Compound  Symmetry  System  Method  Remark  Result
AlN (aluminum nitride)  -  defect pair of substitutional silicon on the aluminum site and substitutional sulfur on the nitrogen site, lowest-energy structure taken separately for each charge  DFT-HSE06  the pair may not be bound; not checked against measurements  CTL (+2/+1) referenced to the valence band edge, cell volume changed hydrostatically by -1.5% 4.198 eV; CTL (+2/+1) referenced to the valence band edge, cell volume changed hydrostatically by +1.5% 4.148 eV; ε(+2/+1) − E_VBM at -2% biaxial (001) strain 4.293 eV; ε(+2/+1) − E_VBM at +2% biaxial (001) strain 4.033 eV; ε(+2/+1) − E_VBM for the lowest-energy orientation under [100] uniaxial stress at -1% strain 4.199 eV; ε(+2/+1) − E_VBM for the lowest-energy orientation under [100] uniaxial stress at +1% strain 4.146 eV
monoclinic HfO₂  P2₁/c  defect pair of substitutional niobium on the hafnium site and substitutional lanthanum on the hafnium site, lowest-energy structure taken separately for each charge  DFT-HSE06  the supercell may bias an open shell's anisotropy; not checked against measurements  CTL (+1/0) referenced to the valence band edge, cell volume changed hydrostatically by -1.5% 0.616 eV; CTL (+1/0) referenced to the valence band edge, cell volume changed hydrostatically by +1.5% 0.638 eV; ε(+1/0) − E_VBM at -2% biaxial (001) strain 0.720 eV; ε(+1/0) − E_VBM at +2% biaxial (001) strain 0.549 eV; defect level E(+1/0) − E_v, uniaxially stressed along [100] to -1% strain 0.682 eV; defect level E(+1/0) − E_v, uniaxially stressed along [100] to +1% strain 0.550 eV
wurtzite GaN  P63mc  Li on Ga's site next to Si on Ga's site, in its lowest form at each charge  DFT-HSE06  not checked against measurements  CTL (0/-1) referenced to the valence band edge, cell volume changed hydrostatically by -1.5% 0.801 eV; CTL (0/-1) referenced to the valence band edge, cell volume changed hydrostatically by +1.5% 0.855 eV; ε(0/-1) − E_VBM at -2% biaxial (001) strain 0.655 eV; ε(0/-1) − E_VBM at +2% biaxial (001) strain 0.833 eV; ε(0/-1) − E_VBM for the lowest-energy orientation under [100] uniaxial stress at -1% strain 0.764 eV; ε(0/-1) − E_VBM for the lowest-energy orientation under [100] uniaxial stress at +1% strain 0.819 eV